Compound, Space group, System, Theory, Remark, Result
monoclinic HfO2, P21/c, "Ti on Hf's site next to interstitial N, net spin 0 μB at charge +3 and 1 μB at charge +2, in a metastable form at charge +3", DD-r2SCAN, the host also self-traps holes; such values missed their lab check, vertical emission energy if radiative (hole capture at charge +2) 0.14 eV; vertical photoionization energy (hole release from charge +3) 3.04 eV
monoclinic Ga2O3, -, "complex of a H interstitial and substitutional N on the O site, O sublattice position coordinated by 3 Ga atoms, mean separation 1.91 Å, total spin magnetization 1 μB (charge state +3), 0 μB (charge state +2), metastable state of the +2 defect", DD-r2SCAN, the pair isn't bound at some charges; such values missed their lab check, vertical emission energy if radiative (electron capture at charge +3) 1.29 eV; vertical photoionization energy (electron release from charge +2) 4.79 eV
wurtzite AlN, -, "complex of an Al vacancy and substitutional Mg on the Al site, total magnetization (μB): 2 for q = -2, 1 for q = -3", HISS, the pair isn't bound at some charges; such values missed their lab check, vertical emission energy if radiative (electron capture at charge -2) 2.30 eV; vertical photoionization energy (electron release from charge -3) 4.10 eV; vertical emission energy if radiative (hole capture at charge -3) 2.52 eV; vertical photoionization energy (hole release from charge -2) 4.31 eV
zinc-blende CdTe, F-43m, "Pd on Cd's site, net spin 2 μB at charge 0 and 1 μB at charge -1", HSE06 hybrid DFT, such energies were too low in their lab check, vertical emission energy if radiative (electron capture at charge 0) 0.57 eV; vertical photoionization energy (electron release from charge -1) 0.96 eV; vertical emission energy if radiative (hole capture at charge -1) 0.56 eV; vertical photoionization energy (hole release from charge 0) 0.95 eV
C, Fd-3m, "O–vacancy pair, total magnetization (μB): 1 for q = +1, 2 for q = 0", r2SCAN meta-GGA, may be a broken-symmetry spin state; such energies were too low in their lab check, vertical emission energy if radiative (electron capture at charge +1) 2.98 eV; vertical photoionization energy (electron release from charge 0) 3.17 eV; vertical emission energy if radiative (hole capture at charge 0) 1.18 eV; vertical photoionization energy (hole release from charge +1) 1.38 eV
4H-SiC, -, "complex of a H interstitial and antisite Si on the C sublattice, h configuration on the C sublattice, M(q = 0) = 1 μ_B, M(q = -1) = 0 μ_B, with the q = -1 state metastable", DD-r2SCAN, one charge is never the lowest (negative U); such values missed their lab check, vertical emission energy if radiative (electron capture at charge 0) 0.72 eV; vertical photoionization energy (electron release from charge -1) 2.42 eV; vertical emission energy if radiative (hole capture at charge -1) 1.08 eV; vertical photoionization energy (hole release from charge 0) 2.79 eV
alpha-quartz SiO2, P3_221, "complex of substitutional S on the O site and substitutional F on the O site, total magnetic moment 1 μB for q = 0 and 0 μB for q = -1, metastable configuration at q = -1", HSE06 hybrid DFT, one charge is never the lowest (negative U); such energies were too low in their lab check, vertical emission energy if radiative (electron capture at charge 0) 0.42 eV; vertical photoionization energy (electron release from charge -1) 4.77 eV; vertical emission energy if radiative (hole capture at charge -1) 3.05 eV; vertical photoionization energy (hole release from charge 0) 7.40 eV
wurtzite GaN, -, "complex of a N vacancy and substitutional Ge on the Ga site, total magnetization (μB): 1 for q = +1, 0 for q = 0", DD-r2SCAN, such values missed their lab check, vertical emission energy if radiative (electron capture at charge +1) 0.31 eV; vertical photoionization energy (electron release from charge 0) 1.53 eV; vertical emission energy if radiative (hole capture at charge 0) 2.16 eV; vertical photoionization energy (hole release from charge +1) 3.38 eV